| Compound | Symmetry | System | Functional | Remark | Result |
|---|---|---|---|---|---|
| HfTi4C5 | R-3m | -1.5% uniaxial strain along [11-20] | PET-OMat-S (machine-learned potential) | - | elastic strain energy 2.953 meV atom⁻¹; uniaxial normal stress (compression negative) -5.908 GPa |
| YGeTaO6 | P312 | -1% biaxial strain in the (0001) plane | mBJ | - | median energy of optical transitions 10.66 eV |
| ReSSe | R3m, No. 160 | - | r²SCAN+rVV10 | doubtful: it relaxed to a cell whose proportions differ from the given one's by over 8% | cell volume per atom 20 A^3/atom |
| Cu2Li2MoO4 | C2/m, No. 12 | - | HSE06 | doubtful | calculated smallest valence-to-conduction band gap at the same k-point 0.439 eV |
| OsTlI6 | R-3m, No. 166 | - | HSE06 | - | net spin moment 0.0 μ_B/atom |
| La4Bi3Te | Cmmm, No. 65 | - | HSE06 | doubtful: it includes the strain energy of another functional's geometry | total-energy difference E − E(ordered I4/mmm) 1.992 meV atom⁻¹ |
| zinc metavanadate (ZnV2O6) | C2, No. 5 | uniaxially strained by -3% along [100] | PET-OMat-S (machine-learned potential) | - | elastic strain energy 1.635 meV atom⁻¹; uniaxial normal stress (compression negative) -1.266 GPa |
| Ca4Al4P4CN3 | I4mm, No. 107 | - | LDA | - | electronic density of states near the Fermi level (within about 0.4 eV) 0.316 states/eV per atom |
| CaNi5 | P6/mmm | - | PBEsol | - | formation enthalpy -0.1 eV atom⁻¹ |
| Pt5GeP | P4/mmm, No. 123 | - | PBEsol | without LO-TO splitting | highest phonon wavenumber at q = 0 (without LO–TO splitting) 356 1/cm |
| Ti2CoPd2Si4 | P-3m1, No. 164 | uniaxially strained by +0.8% along [11-20] | PBEsol+DMFT | - | largest long-lived d-shell local moment in the paramagnetic state 0.197 μ_B; largest instantaneous d-electron local moment 1.628 μ_B; quasiparticle mass enhancement 1.153 |
| Sc6MnGeN | F-43m, No. 216 | - | r2SCAN | - | net spin moment 0.3 μ_B/atom |